TaNbNi (Ima2) was studied in r2SCAN, where its ΔE_f equals -0.21 eV atom⁻¹.
Y4Hf3ZrBi4 (C2/m) was studied in HSE06, where its ΔE_f equals -0.62 eV atom⁻¹.
Within PBEsol, BaCa2La (P4/mmm) is found to have a ΔE_f of 0.09 eV atom⁻¹.
Within HSE06, Rb2TlCO3F (P21/m) is found to have a ΔE_f of -1.78 eV atom⁻¹.